Computed values

formula & symmetry & functional & magnetic moment [μB per atom] \\
\hline
Al6CoNi2PtRu2 & No. 107 & SCAN & 0.06 \\